Q: What does r²SCAN give for a (110) slab of TiPdCuIn [F4̄3m] (d_slab = 6.7 Å)?
A: The E_vac − E_F is 4.43 eV.

Task: estimate the revTPSS result for MgBeHg₆S₈ [F4̄3m] (remark: doubtful: it includes the strain energy of another functional's geometry).
Answer: energy relative to the composition-weighted average of BeHg₃S₄ and MgHg₃S₄ in their P4̄3m forms 15.82 meV/atom